{"formula": "Nb2SC MAX phase", "sg": "P63/mmc", "case": "neutral C-on-S antisite, 32-atom cell", "xc": "DFT-PBEsol", "D(E) averaged from about 0.4 eV below to about 0.4 eV above EF [states/eV per atom]": 0.410}
{"formula": "PdAu", "sg": "R-3m", "case": "neutral H interstitial, 32-atom cell, Au-rich", "xc": "DFT-PBEsol", "energy of formation [eV]": -0.26}
{"formula": "Ge2 O8 Pb1 Si1", "sg": "C2", "xc": "PBE+D3", "computed electronic gap between occupied and empty levels [eV]": 1.794}
{"formula": "Cd1 Te4 Zn3", "sg": "P-43m", "xc": "PW91", "largest normal-mode wavenumber at the simulation cell's Brillouin-zone center [cm^-1]": 185.9, "mixing energy relative to ZnTe and CdTe in the F-43m structure [meV/atom]": 8.454}
{"formula": "Ba1 Ca2 Mo2 O12 Sr3", "sg": "P-4m2", "xc": "DFT (r2SCAN)", "remark": "doubtful: the cell and its end members may not have kept one structure", "mixing energy relative to Ba₂CaMoO₆ and Sr₂CaMoO₆ in the Fm-3m structure [meV/atom]": 1.172}
{"formula": "Ag1 Ni1", "sg": "P-6m2", "case": "(11-20) facet, 8.2 Å film", "xc": "EAM (force field)", "specific surface energy [J/m^2]": 1.16}
{"formula": "Se1 Zn1", "case": "thin (10-10)-oriented layer, about 10 Å thick", "xc": "DFT (r2SCAN)", "EA [eV]": 3.85}
{"formula": "Al1 In1 P2", "sg": "P3m1", "case": "(11-20) facet, 10.0 Å film", "xc": "DFT-PBEsol", "EA [eV]": 4.06}